Compound & Space group & System & Functional & Density of states N(E) averaged over approximately E_F ± 0.2 eV [states/eV per atom] & Spin polarization around the Fermi energy [%] & Maximum local spin moment [Bohr magnetons] \\
\hline
Cd2WVN4 & No. 187 & with the lattice vectors of Cd2WMoN4 & AM05 & 0.334 & -47.36 & 0.422 \\